Simulation summary

Crystal, Symmetry, Theory, Remark, Mixing energy relative to Ge2BiSbTe5 and Ge2BiSbSe5 in the Cm structure [meV atom⁻¹]
Ge2BiSbTe2Se3, Cm, r2SCAN, doubtful: it includes the strain energy of another functional's geometry, 4.445